With RPBE//rev-vdW-DF2, we obtain for the surface reaction SiCl* + H* → HCl* + Si* on the Ru(0001) surface (remark: not checked against measurements) a reaction energy for separately adsorbed reactants and products of 1.84 eV.